Within DFT-PBEsol, a (010) slab of Mg2Pt3Pd8 [P-1] (d_slab = 5.9 Å) is found to have a γ_surf of 1.86 J m-2.